Calculated properties

Ba3Pt2TiO9 (space group P6_3/mmc), (10-11)-oriented surface, on: cation by r²SCAN (remark: with the H2O split) -> H2O adsorption energy (ΔE_ads) at a cationic metal or metalloid center -2.24 eV
NiCr2O7 (space group P2_1), (001)-oriented surface, on: cation by r²SCAN+U -> H2O adsorption energy (ΔE_ads) at a cationic metal or metalloid center -1.02 eV, NH3 adsorption energy (ΔE_ads) at a cationic metal or metalloid center -1.50 eV, adsorption energy difference (H2O minus NH3) at a metal or metalloid cation site 0.48 eV